DFT results

With r2SCAN meta-GGA, we obtain for LaIO5 (space group C2/c) a nearest-neighbour bond length d(I–O) of 1.81 Å and a nearest-neighbour bond length d(La–O) of 2.34 Å.
With r2SCAN meta-GGA, we obtain for Ba2 Eu1 O6 Re1 (space group I4/m) a nearest-neighbour bond length d(Re–O) of 1.94 Å, a nearest-neighbour bond length d(Eu–O) of 2.33 Å and a nearest-neighbour bond length d(Ba–O) of 2.83 Å.
With r2SCAN meta-GGA, we obtain for H1 Pb1 Y1 (space group P-6m2) a nearest-neighbour bond length d(Y–H) of 2.13 Å and a nearest-neighbour bond length d(Y–Pb) of 3.34 Å.
Calculations on TmNiBi (space group F-43m) with r2SCAN meta-GGA yield a nearest-neighbour bond length d(Ni–Bi) of 2.76 Å and a nearest-neighbour bond length d(Tm–Ni) of 2.76 Å.
With r2SCAN+rVV10, we obtain for SnSi2Se6 (space group C2/c) a nearest-neighbour bond length d(Si–Se) of 2.27 Å and a nearest-neighbour bond length d(Sn–Se) of 2.55 Å.
With r2SCAN meta-GGA, we obtain for Au2 Cr1 (space group C2/m) a nearest-neighbour bond length d(Cr–Au) of 2.81 Å.
With r2SCAN+U+rVV10, we obtain for C10H12Cl6FeO8Ru2 (space group P21/c) a nearest-neighbour bond length d(H–O) of 0.98 Å, a nearest-neighbour bond length d(H–C) of 1.09 Å, a nearest-neighbour bond length d(C–O) of 1.13 Å, a nearest-neighbour bond length d(Ru–C) of 1.88 Å, a nearest-neighbour bond length d(Fe–O) of 2.04 Å and a nearest-neighbour bond length d(H–Cl) of 2.11 Å.
With r2SCAN+rVV10, we obtain for La8GaSb5 (space group I-4) a nearest-neighbour bond length d(La–Ga) of 3.11 Å and a nearest-neighbour bond length d(La–Sb) of 3.21 Å.
With r2SCAN meta-GGA, we obtain for Au3 In3 Sr1 (space group Pmmn) a nearest-neighbour bond length d(Au–In) of 2.72 Å and a nearest-neighbour bond length d(Sr–Au) of 3.36 Å.
With r2SCAN meta-GGA, we obtain for Bi1 Cs4 O12 Pa3 (space group Im-3m) a nearest-neighbour bond length d(Bi–O) of 2.18 Å, a nearest-neighbour bond length d(Pa–O) of 2.20 Å and a nearest-neighbour bond length d(Cs–O) of 3.11 Å.
Calculations on B1 Ba3 Br3 O3 (space group P-1) with r2SCAN+rVV10 yield a nearest-neighbour bond length d(B–O) of 1.38 Å, a nearest-neighbour bond length d(Ba–O) of 2.57 Å and a nearest-neighbour bond length d(Ba–Br) of 3.27 Å.
With r2SCAN meta-GGA, we obtain for Ac1 Cs1 O6 Te2 (space group C2/c) a nearest-neighbour bond length d(Te–O) of 1.86 Å, a nearest-neighbour bond length d(Ac–O) of 2.56 Å and a nearest-neighbour bond length d(Cs–O) of 3.01 Å.
With r2SCAN meta-GGA, we obtain for Ba1 In2 Sn3 (space group P6/mmm) a nearest-neighbour bond length d(In–Sn) of 3.19 Å and a nearest-neighbour bond length d(Ba–In) of 3.75 Å.
Calculations on Ge4 Ti5 (space group Pnma) with r2SCAN meta-GGA yield a nearest-neighbour bond length d(Ti–Ge) of 2.52 Å and a Ge–Ge nearest-neighbor distance of 2.53 Å.
With r2SCAN meta-GGA, we obtain for Fe1 Mn1 Pt3 (space group C2/c) a nearest-neighbour bond length d(Fe–Pt) of 2.62 Å and a nearest-neighbour bond length d(Mn–Pt) of 2.64 Å.
With r2SCAN+rVV10, we obtain for As2 Eu2 O1 Sr2 (space group I4/mmm) a nearest-neighbour bond length d(Eu–O) of 2.38 Å, a nearest-neighbour bond length d(Sr–O) of 2.79 Å and a nearest-neighbour bond length d(Sr–As) of 3.13 Å.
With r2SCAN meta-GGA, we obtain for ordered Ba1.5Sr0.5MgTeO6 (space group R3m) a nearest-neighbour bond length d(Te–O) of 1.93 Å, a nearest-neighbour bond length d(Mg–O) of 2.10 Å, a nearest-neighbour bond length d(Sr–O) of 2.82 Å and a nearest-neighbour bond length d(Ba–O) of 2.84 Å.
Calculations on Ru1 Sb3 Zr5 (space group P63/mcm) with r2SCAN meta-GGA yield a nearest-neighbour bond length d(Zr–Ru) of 2.65 Å, a Zr–Zr nearest-neighbor distance of 2.94 Å and a nearest-neighbour bond length d(Zr–Sb) of 3.01 Å.
With r2SCAN+U, we obtain for KIn2PuI6 (space group R3) a nearest-neighbour bond length d(Pu–I) of 3.11 Å, a nearest-neighbour bond length d(In–I) of 3.44 Å and a nearest-neighbour bond length d(K–I) of 3.47 Å.
Calculations on Ca1 Ge2 Pt4 (space group P42/mnm) with r2SCAN meta-GGA yield a nearest-neighbour bond length d(Pt–Ge) of 2.50 Å and a nearest-neighbour bond length d(Ca–Ge) of 3.04 Å.
With r2SCAN meta-GGA, we obtain for cubic potassium metaaluminate a nearest-neighbour bond length d(Al–O) of 1.73 Å and a nearest-neighbour bond length d(K–O) of 3.31 Å.
Calculations on Au8 Ge1 Sb2 (space group C2/m) with r2SCAN meta-GGA yield a nearest-neighbour bond length d(Au–Ge) of 2.64 Å and a nearest-neighbour bond length d(Au–Sb) of 2.73 Å.
With r2SCAN+rVV10, we obtain for Au3 Br4 Cs8 F1 (space group R-3m) a nearest-neighbour bond length d(Cs–F) of 3.25 Å, a nearest-neighbour bond length d(Cs–Au) of 3.51 Å and a nearest-neighbour bond length d(Cs–Br) of 3.53 Å.
Calculations on Au2 Ca1 In2 (space group P21/m) with r2SCAN meta-GGA yield a nearest-neighbour bond length d(Au–In) of 2.72 Å and a nearest-neighbour bond length d(Ca–Au) of 3.03 Å.
Calculations on Sr3Ca2Au2 (space group C2/m) with r2SCAN meta-GGA yield a nearest-neighbour bond length d(Ca–Au) of 3.00 Å and a nearest-neighbour bond length d(Sr–Au) of 3.28 Å.
Calculations on Cs2PaCl7 (space group C2/c) with r2SCAN+rVV10 yield a nearest-neighbour bond length d(Pa–Cl) of 2.60 Å and a nearest-neighbour bond length d(Cs–Cl) of 3.43 Å.
With r2SCAN+rVV10, we obtain for C8H10O4 (space group P-1) a nearest-neighbour bond length d(C–H) of 1.09 Å and a nearest-neighbour bond length d(C–O) of 1.22 Å.
Calculations on Cs1 F12 Mo3 Rb2 (space group R-3m) with r2SCAN+U yield a nearest-neighbour bond length d(Mo–F) of 2.02 Å, a nearest-neighbour bond length d(Rb–F) of 2.72 Å and a nearest-neighbour bond length d(Cs–F) of 2.95 Å.
Calculations on N2 Sb3 Sr7 (space group I4/mmm) with r2SCAN+rVV10 yield a nearest-neighbour bond length d(Sr–N) of 2.55 Å and a nearest-neighbour bond length d(Sr–Sb) of 3.36 Å.
Calculations on RhPd14Ga (space group Amm2) with r2SCAN meta-GGA yield a nearest-neighbour bond length d(Pd–Ga) of 2.71 Å, a nearest-neighbour bond length d(Rh–Pd) of 2.71 Å and a Pd–Pd nearest-neighbor distance of 2.73 Å.
With r2SCAN meta-GGA, we obtain for Ce3 Na1 S6 (space group Cmc21) a nearest-neighbour bond length d(Ce–S) of 2.69 Å and a nearest-neighbour bond length d(Na–S) of 2.70 Å.
With r2SCAN meta-GGA, we obtain for Al1 O6 Sb1 Zr1 (space group P42nm) a nearest-neighbour bond length d(Al–O) of 1.93 Å, a nearest-neighbour bond length d(Sb–O) of 1.99 Å and a nearest-neighbour bond length d(Zr–O) of 2.08 Å.